Computed values

Within r2SCAN+rVV10, the reaction [C2F3O2]* + Mo(CO)6 → [C2F3O2]Mo(CO)5* + CO at a full inhibitor layer of CF3COOH (bound by CF3COOH + OH* → C2O2F3* + H2O; 3.4 per nm²), less one molecule per cell, on a-SiO2 (4.1 OH/nm²) (surface cell area 1.45 nm²) (remark: an unconfirmed saddle; one patch of a glass that a learned potential made; the slab has a lower form) is found to have a Bader charge of the reacting O atom at the transition state of -1.21 e, a Bader charge of the reacting Mo atom at the transition state of 1.45 e and a Bader charge of the reacting C atom at the transition state of 1.15 e.